As-site vacancy near the interface of Al$_2$O$_3$ atop As-terminated GaAs(001), 3.6 Å into the GaAs from interface 1, the upper As-terminated (001) face of GaAs against Al2O3, at a site bonded to 4 Ga; HSE06 (remark: one site in one model; a metastable level; this method missed its lab check; includes rebonding); ε$_{vert}$(+3→+2) − E$_{VBM}$(GaAs) 0.66 eV; lattice relaxation energy following the vertical +3 → +2 transition 0.43 eV; ε$_{vert}$(+2→+3) − E$_{VBM}$(GaAs) -0.28 eV; lattice relaxation energy following the vertical +2 → +3 transition 0.51 eV; ΔQ = (Σ m$_i$ ΔR_i²)^½ between charge states +3 and +2 8.0 amu^½ Å